Computed values

* Gd2Co2Si3Ge3 (C2): PBEsol+SOC magnetic moment 1.36 μB/atom
* MgMnC2O6 (R-3), biaxial ε∥ = -1%, (10-10) plane: HSE06 hybrid DFT magnetic moment 0.50 μB/atom
* Mn4S3Te (Cm): DFT (PBEsol) (remark: not the ground state) magnetic moment 2.40 μB/atom
* Fe2Ga2Ge (P-3m1): AM05 (remark: not the ground state) magnetic moment 0.49 μB/atom
* PtPdCo2 (Cmmm): DFT-LDA magnetic moment 1.09 μB/atom
* Ni2Au (I4/mmm): HSE06 hybrid DFT (remark: doubtful: it relaxed to a cell whose proportions differ from the given one's by over 8%) magnetic moment 0.61 μB/atom
* MnCoPtNi (Pmmm), +0.75% biaxial strain in the (001) plane: optB86b-vdW magnetic moment 1.11 μB/atom
* V2MnFe (Fm-3m): r2SCAN+SOC (remark: doubtful) magnetic moment 0.25 μB/atom
* BaAg2VS4 (I222): HSE12 magnetic moment 0.12 μB/atom
* manganese monoselenide (I-4m2): DD-r2SCANH magnetic moment 0.00 μB/atom
* VZr2S3Se3 (P3m1): HISS magnetic moment 0.11 μB/atom
* paramontroseite vanadium(IV) oxide (Pnma), biaxial ε∥ = +1.2%, (010) plane: r2SCAN+rVV10 magnetic moment 0.33 μB/atom
* In2MnZnF6 (Fm-3m): DSH magnetic moment 0.50 μB/atom
* TiFe4Pd (F-43m): r2SCAN+SOC (remark: doubtful) magnetic moment 1.56 μB/atom
* NiZrO3 (R-3), +1.5% (10-10) biaxial strain, out-of-plane dimension fixed: DFT (PBEsol) magnetic moment 0.40 μB/atom
* FeIr3 (P4/mmm): AM05 magnetic moment 0.00 μB/atom